NaInGeS4 (P63), at 2 GPa | GGA-PBE | mean atomic volume: 28 Å³ per atom
cubic PbTiO3 (Pm-3m) | HSE | calculated band-gap energy: 2.8 eV
Hf3Ni3Sb4 (hafnium nickel antimonide) (I-43d) | GGA-PBE | enthalpy of formation: -0.6 eV atom⁻¹
MgZnSSe (R3m) | revPBE | mean atomic volume: 19 Å³ per atom
SiGe (P3m1) | PBE0 | calculated band-gap energy: 1.7 eV; vs experiment: Si0.5Ge0.5 (alloy, amorphous): optical gap 1.43 eV (film, hydrogenated a-Si,Ge:H, about 50 at.% Ge, magnetron sputtered, Tauc plot)
ordered In0.5Ga1.5O3 (Cm), at 3 GPa | GGA-PBEsol (remark: doubtful) | hole eff. mass (directional harmonic avg.): 0.838 mₑ
ordered Zr0.5Ti0.5N (P-6m2) | GGA-PBE | mean atomic volume: 11 Å³ per atom
K4SnP2 (potassium tin phosphide) (R-3m) | GGA-PBEsol | mean atomic volume: 36 Å³ per atom
BaIn2 (P4/nmm), -4.5% uniaxial strain along [110] | GGA-PBEsol | mean atomic volume: 32 Å³ per atom
TiSiC2 (P63mc) | GGA-PBEsol (remark: without LO-TO splitting) | highest-frequency Γ mode without LO–TO splitting: 791 cm^-1
intermetallic FeCoPtNi (Pmmm), +1.6% biaxial strain in the (010) plane | GGA-PBEsol | mean atomic volume: 12 Å³ per atom
YScAl2O6 (yttrium scandium aluminum oxide) (P-3m1) | GGA-PBE | hole eff. mass (directional harmonic avg.): 1.201 mₑ
Ba2SrTi3O9 (Cmmm), at 10 GPa | PW91 (remark: doubtful) | hole eff. mass (directional harmonic avg.): 1.108 mₑ
rock-salt CoO (Fm-3m) | GGA-PBEsol (remark: not the ground state) | magnetization M: 1.5 μB per atom
Sr2TiNbO6 (strontium titanium niobium oxide) (P4/mmm) | SevenNet-0 (machine-learned potential) | Voigt–Reuss–Hill shear modulus: 79.06 GPa | E_VRH: 204.5 GPa | c11: 302.4 GPa | c12: 97.48 GPa | c13: 99.51 GPa | c33: 287.7 GPa
B2PN (P-4m2) | PET-OMAD-S (machine-learned potential) | B0: 222 GPa